Q: What does r²SCAN give for La2ZnBi4 [P-4m2]?
A: The λep⟨(ħω)²⟩ with the r²SCAN functional is 32 meV² and the ω_log (r2SCAN) is 8.7 meV.

Q: What does r²SCAN give for Zr5In2C3 (zirconium indium carbide) [R-3m, rhombohedral]?
A: The λep⟨(ħω)²⟩ with the r²SCAN functional is 253 meV² and the logarithmically averaged phonon energy ħω_log is 22.9 meV.

Task: estimate the r²SCAN result for TiW7 [P4/mmm].
Answer: λep⟨(ħω)²⟩ with the r²SCAN functional 88 meV² and ω_log (r2SCAN) 19.8 meV

Task: estimate the r²SCAN result for intermetallic Hf2TcAl [P4/mmm, tetragonal].
Answer: λep⟨(ħω)²⟩ with the r²SCAN functional 66 meV² and ω_log (r2SCAN) 17.1 meV

Q: What does r²SCAN give for Y3As2Se [Immm, orthorhombic]?
A: The λep⟨(ħω)²⟩ with the r²SCAN functional is 87 meV² and the ω_log (r2SCAN) is 18.6 meV.

Task: estimate the r²SCAN result for LuMgPb [I4/mmm].
Answer: λep⟨(ħω)²⟩ with the r²SCAN functional 40 meV² and logarithmically averaged phonon energy ħω_log 11.5 meV

Q: What does r²SCAN give for intermetallic Li2Ni7Ga3 [Fmmm, orthorhombic]?
A: The λep⟨(ħω)²⟩ with the r²SCAN functional is 77 meV² and the ω_log (r2SCAN) is 17.1 meV.

Q: What does r²SCAN give for HfTi5C5 (hafnium titanium carbide) [C2/m, monoclinic]?
A: The λep⟨(ħω)²⟩ with the r²SCAN functional is 776 meV² and the logarithmically averaged phonon energy ħω_log is 42.4 meV.

Task: estimate the r²SCAN result for intermetallic AgAu7 [Fm-3m, cubic].
Answer: λep⟨(ħω)²⟩ with the r²SCAN functional 22 meV² and ω_log (r2SCAN) 8.8 meV

Task: estimate the r²SCAN result for Sc2Ni2In [P4/mbm].
Answer: λep⟨(ħω)²⟩ with the r²SCAN functional 98 meV² and ω_log (r2SCAN) 16.0 meV

Task: estimate the r²SCAN result for Hf2InC MAX phase.
Answer: λep⟨(ħω)²⟩ with the r²SCAN functional 170 meV² and ω_log (r2SCAN) 19.3 meV

Task: estimate the r²SCAN result for Sc5O7 (scandium oxide) [C2/m, monoclinic].
Answer: λep⟨(ħω)²⟩ with the r²SCAN functional 654 meV² and logarithmically averaged phonon energy ħω_log 39.8 meV

Task: estimate the r²SCAN result for Zr2CuSi4 (zirconium copper silicide) [Cmcm, orthorhombic].
Answer: λep⟨(ħω)²⟩ with the r²SCAN functional 269 meV² and logarithmically averaged phonon energy ħω_log 26.8 meV

Task: estimate the r²SCAN result for intermetallic YCuIn2 [I4/mmm, tetragonal].
Answer: λep⟨(ħω)²⟩ with the r²SCAN functional 50 meV² and ω_log (r2SCAN) 10.3 meV

Q: What does r²SCAN give for intermetallic Er2NiSn6 [Cmmm, orthorhombic]?
A: The λep⟨(ħω)²⟩ with the r²SCAN functional is 58 meV² and the logarithmically averaged phonon energy ħω_log is 12.0 meV.

Q: What does r²SCAN give for Ca7Pd2Au2 [Imm2]?
A: The λep⟨(ħω)²⟩ with the r²SCAN functional is 28 meV² and the logarithmically averaged phonon energy ħω_log is 8.4 meV.

Task: estimate the r²SCAN result for HoHfB4 [P6/mmm].
Answer: λep⟨(ħω)²⟩ with the r²SCAN functional 799 meV² and ω_log (r2SCAN) 37.9 meV

Task: estimate the r²SCAN result for B20 PdGa.
Answer: λep⟨(ħω)²⟩ with the r²SCAN functional 73 meV² and ω_log (r2SCAN) 14.2 meV

Task: estimate the r²SCAN result for intermetallic Cs2K [I4/mmm, tetragonal].
Answer: λep⟨(ħω)²⟩ with the r²SCAN functional 3 meV² and ω_log (r2SCAN) 3.0 meV

Task: estimate the r²SCAN result for Zr5Al2C3 [R-3m].
Answer: λep⟨(ħω)²⟩ with the r²SCAN functional 293 meV² and ω_log (r2SCAN) 17.6 meV

Task: estimate the r²SCAN result for intermetallic LuZnSn [P63/mmc, hexagonal].
Answer: λep⟨(ħω)²⟩ with the r²SCAN functional 28 meV² and logarithmically averaged phonon energy ħω_log 12.1 meV

Task: estimate the r²SCAN result for Ti4GaN2 [Cmcm].
Answer: λep⟨(ħω)²⟩ with the r²SCAN functional 447 meV² and logarithmically averaged phonon energy ħω_log 29.6 meV

Task: estimate the r²SCAN result for Ti4ZnN2 [Cmcm].
Answer: λep⟨(ħω)²⟩ with the r²SCAN functional 325 meV² and ω_log (r2SCAN) 30.0 meV

Q: What does r²SCAN give for Y2CdGe2 [P4/mbm]?
A: The λep⟨(ħω)²⟩ with the r²SCAN functional is 74 meV² and the ω_log (r2SCAN) is 13.8 meV.

Task: estimate the r²SCAN result for CaErTe2 (calcium erbium telluride) [R-3m, rhombohedral].
Answer: λep⟨(ħω)²⟩ with the r²SCAN functional 50 meV² and ω_log (r2SCAN) 9.4 meV

Task: estimate the r²SCAN result for Zr6ZnBi2 [P-62m].
Answer: λep⟨(ħω)²⟩ with the r²SCAN functional 63 meV² and logarithmically averaged phonon energy ħω_log 14.6 meV

Q: What does r²SCAN give for Ho3Pt4 [R-3]?
A: The λep⟨(ħω)²⟩ with the r²SCAN functional is 25 meV², the ω_log (r2SCAN) is 7.6 meV and the depairing critical current density in the clean limit is 0.00 MA/cm².